Crystal  Symmetry  System  Theory  Remark  Result
cubic lanthanum oxide  -  Y at the La position (Y_La) (site 2 of 2), on 1 of 16 sublattice sites  DFT-PBEsol  -  ΔE_sub -0.29 eV
tungsten molybdenum telluride (WMoTe4)  Pm, #6  -  DFT-PBEsol  -  calculated VBM–CBM gap 0.00 eV
Hf3TaC4  P4/mmm  Mo substituting for Ta, 1 in 4  DFT-PBEsol  -  lattice constant a 3.225 Å; lattice constant c 9.083 Å; ⟨dNN⟩ (dopant site, 6-fold coordination) 2.264 Å; change in cell volume per atom -0.429 %
fcc copper(110) slab  -  film 8.8 angstroms in thickness  WC  doubtful  density of states N(E) averaged over approximately EF ± 0.2 eV 0.315 states/eV per atom
titanium hafnium niobium oxide (TiHf2NbO8)  C2/m, #12  -  DFT-r2SCAN  doubtful  density of states N(E) averaged over approximately EF ± 0.4 eV 0.333 states/eV per atom
LuAl3O6  R3  neutral Lu vacancy, 40-atom cell  DFT-PBEsol  -  average outward breathing displacement of the defect's nearest neighbours 0.116 Å; maximum atomic displacement in the host lattice 0.207 Å
In2SbBi  -  Sn at the Bi position (Sn_Bi) (site 2 of 3) in a sheet, on 1 of 6 sublattice sites  DFT-r2SCAN  doubtful  density of states N(E) averaged over approximately EF ± 0.4 eV 0.326 states/eV per atom
Ta3Mo2CrN6  P3m1  O substituting for N (site 6 of 6), 16.7% O  DFT-r2SCAN  -  density of states N(E) averaged over approximately EF ± 0.4 eV 0.461 states/eV per atom
intermetallic Cu5Al  P2/m, #10  -  EAM (force field)  -  minimum optical phonon frequency ω_min at the Γ point (imaginary modes negative) 93.91 cm-1
rock salt hafnium nitride  -  neutral Hf monovacancy (V_Hf), Hf-rich case, periodic cell with 32 atoms  MACE-MPA-0 (machine-learned potential)  -  defect formation enthalpy ΔHf 1.91 eV
lead tin oxide (PbSnO2)  P4/nmm, #129  two-dimensional structure, 1L  DFT (LDA)  -  energy of cleavage 0.41 J/m^2
scandium aluminum nitride (Sc3Al2N5)  C2/m, #12  (100) facet, film 13.3 angstroms in thickness  DFT-PBEsol  -  mean distance to the closest neighbouring atom 2.008 Å; film thickness t from the outermost nuclear positions 12.11 Å; closest atom–atom distance 1.813 Å